Relaxed structures from a DFT study of Ge substituting for Cu at the (101)[010] symmetric tilt grain boundary in θ-CuAl2

They can include metastable forms and reference structures, such as a clean host or a free molecule. Learned potentials proposed many of the starting structures, and made any amorphous part.

A periodic cell (Al112Cu55Ge), relaxed in r2SCAN with the first 28 atoms held:
168
Lattice="9.0021 -3.8423 0 6.0014 7.6847 0 0 0 26.5595" pbc="T T T"
Cu 6.043 -1.487 0
Al 4.078 0.1 0
Al 10.079 0.101 0
Al 1.006 0.968 0
Al 7.007 0.969 0
Cu 3.042 2.355 0
Cu 9.043 2.356 0
Al 7.079 3.943 0
Al 13.08 3.943 0
Al 4.006 4.811 0
Al 10.007 4.811 0
Cu 6.042 6.198 0
Al 8.067 -1.391 1.569
Al 5.066 2.451 1.569
Al 11.068 2.452 1.569
Al 8.067 6.294 1.569
Cu 8.968 -3.787 1.955
Cu 5.968 0.055 1.955
Cu 11.969 0.055 1.955
Cu 8.968 3.897 1.955
Cu 8.968 -3.787 24.604
Cu 5.968 0.055 24.604
Cu 11.969 0.055 24.604
Cu 8.968 3.897 24.604
Al 8.067 -1.391 24.991
Al 5.066 2.451 24.991
Al 11.068 2.452 24.991
Al 8.067 6.294 24.991
Al 2.099 1.589 2.364
Al 8.102 1.588 2.366
Al 5.101 5.43 2.363
Al 11.102 5.431 2.365
Al 3.967 0.082 3.499
Al 9.968 0.08 3.502
Al 6.967 3.924 3.5
Al 12.969 3.922 3.502
Cu 9.003 -2.255 3.812
Cu 6.004 1.591 3.808
Cu 12.005 1.587 3.81
Cu 9.002 5.43 3.808
Al 6.962 -0.756 4.169
Al 3.961 3.083 4.171
Al 9.96 3.082 4.169
Al 6.96 6.926 4.171
Al 2.052 1.587 5.357
Al 8.05 1.59 5.361
Al 5.052 5.432 5.364
Al 11.051 5.43 5.356
Cu 3.005 -0.761 5.691
Cu 9.006 -0.759 5.696
Cu 6.007 3.084 5.695
Cu 12.007 3.078 5.694
Al 8.059 -3.107 6.035
Al 5.053 0.741 6.026
Al 11.054 0.738 6.036
Al 8.051 4.587 6.035
Al 6.958 -0.751 7.216
Al 3.97 3.091 7.218
Al 9.955 3.084 7.217
Al 6.967 6.93 7.238
Cu 3.013 0.742 7.561
Cu 9.009 0.748 7.571
Cu 6.013 4.594 7.571
Cu 12.014 4.585 7.559
Al 3.954 -1.609 7.896
Al 9.977 -1.601 7.884
Al 6.966 2.244 7.906
Al 12.976 2.246 7.908
Al 8.061 -3.079 9.092
Al 5.063 0.742 9.081
Al 11.055 0.75 9.091
Al 8.049 4.589 9.099
Cu 5.992 -1.59 9.428
Cu 3.047 2.251 9.426
Cu 9.007 2.236 9.466
Cu 6.005 6.1 9.474
Al 11.014 3.748 9.728
Al 2.037 -0.085 9.772
Al 8.026 -0.092 9.764
Al 5.059 3.758 9.766
Al 9.974 -1.56 10.78
Al 3.893 -1.596 10.906
Al 6.901 2.222 10.904
Al 12.885 2.252 10.904
Cu 6.04 -0.095 11.33
Cu 3.039 3.772 11.312
Cu 9.039 3.758 11.327
Cu 6.012 7.668 11.361
Al 6.731 -2.611 11.597
Al 3.93 1.346 11.656
Al 9.899 1.331 11.727
Al 6.98 5.241 11.67
Ge 8.881 -2.297 13.28
Al 5.055 -1.068 13.285
Al 11.146 -1.082 13.284
Al 2.011 -0.168 13.311
Al 7.842 0.041 13.299
Cu 11.946 1.434 13.285
Cu 5.883 1.475 13.284
Al 7.925 2.917 13.282
Al 4.928 3.706 13.319
Al 10.898 3.66 13.291
Cu 8.982 5.283 13.285
Al 5.095 6.48 13.283
Al 9.898 1.329 14.843
Al 3.927 1.34 14.915
Al 6.972 5.231 14.899
Al 6.732 -2.612 14.971
Cu 6.036 -0.093 15.243
Cu 9.034 3.76 15.244
Cu 6.007 7.672 15.211
Cu 3.033 3.775 15.263
Al 3.892 -1.594 15.66
Al 6.901 2.226 15.658
Al 12.884 2.26 15.661
Al 9.972 -1.558 15.786
Al 2.036 -0.085 16.79
Al 8.023 -0.091 16.8
Al 11.013 3.749 16.835
Al 5.058 3.761 16.793
Cu 5.99 -1.589 17.14
Cu 9.008 2.238 17.101
Cu 3.047 2.252 17.144
Cu 6.005 6.103 17.094
Al 8.055 -3.077 17.475
Al 5.06 0.742 17.489
Al 11.054 0.756 17.48
Al 8.046 4.593 17.47
Al 3.955 -1.609 18.67
Al 9.977 -1.599 18.682
Al 6.97 2.248 18.66
Al 12.978 2.252 18.657
Cu 3.01 0.741 19.004
Cu 9.006 0.748 18.993
Cu 6.01 4.592 18.992
Cu 12.012 4.585 19.005
Al 6.961 -0.753 19.35
Al 3.969 3.095 19.35
Al 9.958 3.084 19.349
Al 6.967 6.929 19.329
Al 8.054 -3.108 20.529
Al 5.049 0.738 20.537
Al 11.048 0.743 20.528
Al 8.05 4.584 20.526
Cu 3.004 -0.763 20.873
Cu 9.006 -0.759 20.868
Cu 6.006 3.085 20.869
Cu 12.007 3.08 20.871
Al 2.047 1.582 21.208
Al 8.047 1.589 21.202
Al 5.048 5.431 21.198
Al 11.046 5.425 21.206
Al 6.962 -0.758 22.389
Al 3.962 3.085 22.388
Al 9.963 3.082 22.391
Al 6.96 6.923 22.39
Cu 9.001 -2.256 22.75
Cu 6.001 1.59 22.754
Cu 12.003 1.587 22.752
Cu 9.001 5.428 22.754
Al 3.965 0.077 23.067
Al 9.966 0.08 23.061
Al 6.964 3.923 23.064
Al 12.968 3.921 23.062
Al 2.099 1.586 24.197
Al 8.102 1.585 24.199
Al 5.1 5.428 24.198
Al 11.103 5.426 24.198

A periodic cell (Al112Cu55Ge), relaxed in r2SCAN with the first 28 atoms held:
168
Lattice="9.0021 -3.8423 0 6.0014 7.6847 0 0 0 26.5595" pbc="T T T"
Cu 6.043 -1.487 0
Al 4.078 0.1 0
Al 10.079 0.101 0
Al 1.006 0.968 0
Al 7.007 0.969 0
Cu 3.042 2.355 0
Cu 9.043 2.356 0
Al 7.079 3.943 0
Al 13.08 3.943 0
Al 4.006 4.811 0
Al 10.007 4.811 0
Cu 6.042 6.198 0
Al 8.067 -1.391 1.569
Al 5.066 2.451 1.569
Al 11.068 2.452 1.569
Al 8.067 6.294 1.569
Cu 8.968 -3.787 1.955
Cu 5.968 0.055 1.955
Cu 11.969 0.055 1.955
Cu 8.968 3.897 1.955
Cu 8.968 -3.787 24.604
Cu 5.968 0.055 24.604
Cu 11.969 0.055 24.604
Cu 8.968 3.897 24.604
Al 8.067 -1.391 24.991
Al 5.066 2.451 24.991
Al 11.068 2.452 24.991
Al 8.067 6.294 24.991
Al 2.102 1.587 2.365
Al 8.106 1.586 2.365
Al 5.105 5.428 2.362
Al 11.103 5.43 2.364
Al 3.967 0.08 3.503
Al 9.973 0.082 3.505
Al 6.969 3.92 3.505
Al 12.974 3.922 3.497
Cu 9.009 -2.253 3.813
Cu 6.007 1.587 3.812
Cu 12.01 1.585 3.809
Cu 9.004 5.429 3.811
Al 6.971 -0.755 4.171
Al 3.961 3.08 4.173
Al 9.965 3.084 4.168
Al 6.965 6.926 4.171
Al 2.055 1.583 5.37
Al 8.06 1.591 5.375
Al 5.052 5.429 5.356
Al 11.055 5.43 5.351
Cu 3.01 -0.766 5.702
Cu 9.02 -0.755 5.698
Cu 6.008 3.077 5.7
Cu 12.011 3.083 5.684
Al 8.075 -3.105 6.024
Al 5.057 0.734 6.035
Al 11.061 0.746 6.043
Al 8.062 4.573 6.031
Al 6.987 -0.737 7.226
Al 3.963 3.081 7.232
Al 9.969 3.099 7.234
Al 6.966 6.929 7.231
Cu 12.054 4.612 7.53
Cu 3.019 0.735 7.58
Cu 9.029 0.754 7.586
Cu 6.006 4.588 7.564
Al 3.985 -1.621 7.908
Al 9.982 -1.59 7.912
Al 6.983 2.243 7.919
Al 12.984 2.236 7.889
Al 8.082 -3.096 9.092
Al 5.069 0.743 9.083
Al 11.069 0.758 9.12
Al 8.031 4.613 9.069
Cu 6.043 -1.597 9.453
Cu 3.023 2.246 9.463
Cu 9.026 2.271 9.502
Cu 6.019 6.078 9.473
Al 11.208 3.721 9.657
Al 2.012 -0.072 9.762
Al 8.071 -0.083 9.786
Al 5.054 3.752 9.765
Al 9.927 -1.616 10.915
Al 3.945 -1.463 10.852
Al 6.851 2.201 10.903
Al 12.929 2.216 10.932
Cu 6.049 -0.091 11.342
Cu 3.07 3.761 11.345
Cu 6.029 7.623 11.341
Ge 9.251 3.766 11.403
Al 6.934 -2.482 11.706
Al 3.932 1.364 11.708
Al 6.836 5.239 11.737
Al 9.876 1.158 11.763
Cu 8.961 -2.357 13.291
Al 5.022 -1.029 13.3
Al 11.046 -1.047 13.297
Al 1.901 -0.123 13.277
Al 7.896 -0.117 13.327
Cu 5.917 1.446 13.295
Cu 11.923 1.471 13.289
Al 13.919 2.938 13.306
Al 7.752 3.015 13.327
Al 4.896 3.73 13.35
Cu 8.956 5.329 13.316
Al 11.032 3.745 13.698
Al 9.882 1.355 14.846
Al 7.006 -2.405 14.92
Al 3.911 1.346 14.889
Al 6.902 5.243 14.888
Cu 6.022 -0.059 15.262
Cu 3.019 3.773 15.256
Cu 8.992 3.763 15.254
Cu 6.045 7.618 15.254
Al 3.898 -1.596 15.683
Al 9.908 -1.594 15.662
Al 6.887 2.226 15.712
Al 12.901 2.237 15.671
Al 2.032 -0.089 16.81
Al 8.039 -0.1 16.804
Al 5.023 3.756 16.804
Al 11.029 3.754 16.792
Cu 6 -1.595 17.125
Cu 2.999 2.243 17.119
Cu 9 2.238 17.113
Cu 5.993 6.091 17.121
Al 8.043 -3.097 17.487
Al 5.039 0.749 17.487
Al 11.034 0.746 17.465
Al 8.035 4.589 17.476
Al 3.951 -1.602 18.664
Al 9.958 -1.602 18.666
Al 6.958 2.242 18.671
Al 12.951 2.234 18.666
Cu 2.996 0.746 19.002
Cu 8.999 0.742 18.996
Cu 5.996 4.588 18.998
Cu 11.995 4.583 18.996
Al 6.952 -0.756 19.345
Al 3.954 3.088 19.34
Al 9.954 3.083 19.335
Al 6.955 6.93 19.344
Al 8.04 -3.102 20.53
Al 5.04 0.742 20.53
Al 11.044 0.738 20.526
Al 8.043 4.581 20.526
Cu 2.996 -0.76 20.872
Cu 8.998 -0.759 20.87
Cu 5.998 3.084 20.871
Cu 11.997 3.081 20.87
Al 2.037 1.587 21.205
Al 8.04 1.587 21.202
Al 5.037 5.428 21.203
Al 11.041 5.429 21.2
Al 6.955 -0.76 22.388
Al 3.956 3.084 22.389
Al 9.955 3.082 22.389
Al 6.955 6.926 22.389
Cu 8.996 -2.254 22.753
Cu 5.996 1.588 22.753
Cu 11.996 1.587 22.752
Cu 8.997 5.428 22.751
Al 3.962 0.078 23.064
Al 9.962 0.079 23.065
Al 6.961 3.922 23.063
Al 12.962 3.922 23.064
Al 2.097 1.586 24.197
Al 8.098 1.587 24.197
Al 5.097 5.428 24.196
Al 11.098 5.429 24.197

A slab (Al112Cu55Ge), relaxed in r2SCAN with the first 28 atoms held:
168
Lattice="9.0021 -3.8423 0 6.0014 7.6847 0 0 0 38.04" pbc="T T F"
Cu 5.957 0.001 16.125
Cu 11.958 0.001 16.125
Cu 8.958 3.843 16.125
Cu 14.96 3.843 16.125
Al 8.061 -1.443 16.526
Al 5.061 2.399 16.526
Al 11.062 2.399 16.526
Al 8.061 6.241 16.526
Cu 6.03 -1.553 18.077
Al 4.078 0.04 18.078
Al 10.079 0.041 18.078
Al 1.004 0.894 18.084
Al 7.005 0.895 18.084
Cu 3.03 2.289 18.077
Cu 9.031 2.29 18.077
Al 7.079 3.883 18.078
Al 13.08 3.883 18.078
Al 4.005 4.737 18.084
Al 10.006 4.737 18.084
Cu 6.03 6.132 18.077
Al 8.042 -1.456 19.645
Al 5.041 2.386 19.645
Al 11.043 2.386 19.645
Al 8.042 6.228 19.645
Cu 5.951 -0.002 20.035
Cu 11.953 -0.001 20.035
Cu 8.952 3.841 20.035
Cu 14.954 3.84 20.035
Al 7.317 -2.094 6.499
Al 4.315 1.748 6.499
Al 10.316 1.747 6.498
Al 7.314 5.59 6.499
Cu 5.97 -0.022 6.763
Cu 11.971 -0.023 6.761
Cu 8.97 3.82 6.763
Cu 14.972 3.82 6.761
Al 3.991 -1.565 7.146
Al 9.994 -1.564 7.144
Al 6.992 2.277 7.147
Al 12.994 2.277 7.143
Al 2.009 -0.075 8.304
Al 8.012 -0.076 8.305
Al 5.01 3.767 8.304
Al 11.012 3.766 8.304
Cu 5.998 -1.617 8.653
Cu 2.996 2.226 8.654
Cu 8.998 2.226 8.654
Cu 5.997 6.068 8.654
Al 8.016 -3.141 9.007
Al 5.015 0.702 9.007
Al 11.016 0.701 9.006
Al 8.015 4.543 9.007
Al 3.955 -1.641 10.179
Al 9.956 -1.641 10.18
Al 6.956 2.201 10.18
Al 12.957 2.201 10.179
Cu 2.979 0.693 10.528
Cu 8.981 0.694 10.529
Cu 5.98 4.536 10.528
Cu 11.982 4.536 10.528
Al 6.945 -0.8 10.855
Al 3.943 3.042 10.856
Al 9.946 3.042 10.856
Al 6.944 6.885 10.855
Al 8.027 -3.153 12.045
Al 5.026 0.688 12.045
Al 11.028 0.689 12.046
Al 8.027 4.53 12.045
Cu 2.983 -0.81 12.396
Cu 8.984 -0.81 12.397
Cu 5.983 3.032 12.397
Cu 11.985 3.033 12.396
Al 2.024 1.539 12.72
Al 8.026 1.539 12.722
Al 5.024 5.382 12.72
Al 11.027 5.381 12.721
Al 6.94 -0.812 13.909
Al 3.938 3.03 13.908
Al 9.941 3.029 13.908
Al 6.94 6.871 13.909
Cu 8.983 -2.309 14.27
Cu 5.981 1.534 14.271
Cu 11.984 1.534 14.27
Cu 8.983 5.376 14.27
Al 3.949 0.021 14.591
Al 9.951 0.022 14.592
Al 6.95 3.864 14.591
Al 12.952 3.864 14.591
Al 2.083 1.532 15.721
Al 8.084 1.532 15.72
Al 5.084 5.374 15.719
Al 11.085 5.375 15.719
Al 2.079 1.532 20.449
Al 8.081 1.533 20.451
Al 5.081 5.375 20.451
Al 11.08 5.373 20.452
Al 3.941 0.03 21.577
Al 9.949 0.026 21.579
Al 6.947 3.868 21.578
Al 12.948 3.867 21.574
Cu 8.982 -2.307 21.889
Cu 5.981 1.534 21.891
Cu 11.985 1.529 21.897
Cu 8.981 5.376 21.896
Al 9.943 3.031 22.247
Al 6.942 6.875 22.245
Al 6.939 -0.812 22.252
Al 3.939 3.026 22.253
Al 2.026 1.533 23.44
Al 8.033 1.535 23.434
Al 5.038 5.377 23.436
Al 11.029 5.373 23.433
Cu 2.981 -0.812 23.782
Cu 8.983 -0.813 23.774
Cu 5.986 3.027 23.778
Cu 11.985 3.023 23.774
Al 8.034 -3.159 24.113
Al 5.027 0.688 24.121
Al 11.033 0.679 24.126
Al 8.031 4.528 24.125
Al 6.948 -0.812 25.303
Al 3.952 3.031 25.317
Al 9.942 3.034 25.311
Al 6.94 6.88 25.322
Cu 8.984 0.687 25.645
Cu 5.987 4.537 25.642
Cu 11.99 4.522 25.632
Cu 2.978 0.691 25.651
Al 3.943 -1.662 25.983
Al 9.949 -1.652 25.98
Al 6.946 2.191 25.993
Al 12.959 2.19 25.99
Al 8.043 -3.139 27.167
Al 5.032 0.693 27.172
Al 11.038 0.691 27.165
Al 8.027 4.54 27.179
Cu 5.991 -1.65 27.478
Cu 3.002 2.197 27.517
Cu 9.001 2.187 27.511
Cu 5.999 6.043 27.526
Al 11.027 3.694 27.84
Al 8.038 -0.163 27.855
Al 2.024 -0.14 27.858
Al 5.034 3.695 27.853
Al 3.964 -1.651 29.004
Al 6.956 2.201 29.022
Al 12.964 2.202 29.001
Al 9.976 -1.62 29.055
Cu 5.996 -0.131 29.369
Cu 2.986 3.709 29.405
Cu 8.978 3.719 29.382
Cu 5.984 7.61 29.42
Al 6.934 -2.429 29.678
Al 4.004 1.419 29.739
Al 9.994 1.437 29.71
Al 6.953 5.259 29.75
Al 2.109 -0.142 30.762
Al 7.98 0.013 30.846
Al 5.001 3.762 30.896
Al 10.979 3.8 30.895
Cu 6.009 1.465 31.286
Cu 12.018 1.495 31.266
Cu 9.018 5.294 31.276
Al 4.729 -0.655 31.527
Al 7.651 3.249 31.54
Al 13.585 3.233 31.489
Ge 9.051 -2.404 31.609
Al 10.661 -0.443 31.573
